DFT results

## GdBaB4C4 (space group P4/mbm, #127)
r²SCAN results
weighted surface energy of the Wulff shape: 1.23 J/m²
flatness of the equilibrium crystal habit: 1.8
degree of elongation of the equilibrium particle shape: 1
Wulff crystal sphericity: 0.86
formation energy of a 5 nm nanoparticle: -0.321 eV/atom

## rocksalt ytterbium telluride
r2SCAN+rVV10 results
weighted surface energy of the Wulff shape: 0.57 J/m²
flatness of the equilibrium crystal habit: 1
degree of elongation of the equilibrium particle shape: 1
formation energy of a 5 nm nanoparticle: -1.681 eV/atom